DFT results

r2SCAN gives Cs substituting for Ba (next to 8 Ba, 4 Ca and 2 Sr) in Ba2SrCa (P4mm) (1 in 16) an average DOS within approximately ±0.4 eV of the Fermi level of 1.337 states/eV per atom. r2SCAN+D3(BJ) gives a Ga_{Sn} center (site 2 of 3) in Sn3VS6Se2 (P2/m, monoclinic) (1 out of 6) an average DOS within approximately ±0.4 eV of the Fermi level of 0.311 states/eV per atom, a spin polarization P close to the Fermi level of 50.53 %, a total spin magnetic moment of the cell of 1.248 μ_B and a largest local spin magnetic moment μ_spin of 1.032 μ_B. r2SCAN+SOC predicts that a neutral Sc vacancy (15-fold site) in Sc3Pd2Zn7 (C2/m) (36-atom cell) has an average DOS within approximately ±0.4 eV of the Fermi level of 0.603 states/eV per atom. HSE12s gives Ba2Sr3InGa5 (P-6m2) an average DOS within approximately ±0.4 eV of the Fermi level of 0.547 states/eV per atom. r2SCAN predicts that palladium disulfide (Pnnm, orthorhombic) has an average DOS within approximately ±0.4 eV of the Fermi level of 0.535 states/eV per atom. LDA (VWN) predicts that Ni4Zr3Ge2Si2 (Immm, orthorhombic) has an average DOS within approximately ±0.4 eV of the Fermi level of 0.416 states/eV per atom. r2SCAN+SOC predicts that an Ag_{Au} center in Au2In3 intermetallic (P-3m1, trigonal) (with 25% silver) has an average DOS within approximately ±0.4 eV of the Fermi level of 0.347 states/eV per atom. LDA gives WRh3 intermetallic (P63/mmc, hexagonal) an average DOS within approximately ±0.4 eV of the Fermi level of 0.709 states/eV per atom. r2SCAN predicts that a Nb_{Ti} center in strontium titanium aluminum oxide (Sr3Ti2AlO9) (P-3m1, trigonal) (1 out of 6) has an average DOS within approximately ±0.4 eV of the Fermi level of 0.320 states/eV per atom. HSE06 predicts that hafnium zirconium titanium nitride (Hf6ZrTiN2) (Fm-3m, cubic) has an average DOS within approximately ±0.4 eV of the Fermi level of 0.729 states/eV per atom, a Voigt–Reuss–Hill shear modulus of 87.17 GPa, an E_VRH of 219.2 GPa, a highest Γ-point phonon frequency of the simulation cell of 533.6 cm⁻¹, an excess enthalpy over a mechanical mixture of Pm-3m Hf3ZrN and Pm-3m Hf3TiN of 10.49 meV per atom and a Poisson's ratio from the Hill-averaged bulk and shear moduli of 0.257. BEEF-vdW predicts that Au3Cu5Sn8 intermetallic (P3m1, trigonal) has an average DOS within approximately ±0.4 eV of the Fermi level of 0.352 states/eV per atom. PBEsol predicts that a neutral O_{i} center in iridium gallium oxide (IrGaO4) (I41md, tetragonal) (24-atom supercell) has an average DOS within approximately ±0.4 eV of the Fermi level of 0.444 states/eV per atom. HSE06 gives a neutral H_{i} center in zirconium niobium nitride (Zr4NbN5) (R-3m, rhombohedral) (30-atom supercell) an average DOS within approximately ±0.4 eV of the Fermi level of 0.266 states/eV per atom. BEEF-vdW gives a Sn_{Pd} center in palladium bismuth selenide (PdBiSe) (P213, cubic) (1 out of 8) an average DOS within approximately ±0.4 eV of the Fermi level of 0.353 states/eV per atom. vdW-DF3-opt2 predicts that BaMnRhAsP (C2221) has an average DOS within approximately ±0.4 eV of the Fermi level of 0.640 states/eV per atom. vdW-DF-C09 gives a Bi_{Nb} center in lithium lanthanum niobium oxide (Li3LaNb4O12) (Im-3, cubic) (1 out of 8) an average DOS within approximately ±0.4 eV of the Fermi level of 0.113 states/eV per atom. r2SCAN+rVV10 predicts that La2Co3Ir intermetallic (R-3m, rhombohedral) has an average DOS within approximately ±0.4 eV of the Fermi level of 1.232 states/eV per atom. r2SCAN gives Cr substituting for In (6-fold site) in In3S4 (I41/amd) (1 in 12) an average DOS within approximately ±0.4 eV of the Fermi level of 0.223 states/eV per atom, a spin polarization P close to the Fermi level of -2.08 %, a total spin magnetic moment of the cell of 3.136 μ_B and a largest local spin magnetic moment μ_spin of 3.034 μ_B. HSE03 predicts that LaPd6Bi intermetallic (P4/mmm, tetragonal) has an average DOS within approximately ±0.4 eV of the Fermi level of 0.306 states/eV per atom. PBEsol gives Nb12CuPb3 intermetallic (Fm-3, cubic) an average DOS within approximately ±0.4 eV of the Fermi level of 1.233 states/eV per atom and an excess enthalpy over a mechanical mixture of Pm-3n Nb3Cu and Pm-3n Nb3Pb of 28.60 meV per atom. r2SCAN+SOC predicts that PtAg4 intermetallic (R-3m, rhombohedral) has an average DOS within approximately ±0.4 eV of the Fermi level of 0.321 states/eV per atom. LDA predicts that a Pt_{Ir} center in iridium germanide (IrGe4) (P3121, trigonal) (1 out of 6) has an average DOS within approximately ±0.4 eV of the Fermi level of 0.235 states/eV per atom. r2SCAN-L predicts that a neutral C_{i} center in Zr4CO (P2/m, monoclinic) (24-atom supercell) has an average DOS within approximately ±0.4 eV of the Fermi level of 0.595 states/eV per atom. r2SCAN+D3(BJ) gives a Sb_{Se} center (site 3 of 5) in Hf4Se5Te3 (P3m1, trigonal) (1 out of 15) (remark: doubtful: the average over energy may be far from the value at the Fermi level itself, and can even change the other way) an average DOS within approximately ±0.4 eV of the Fermi level of 0.193 states/eV per atom.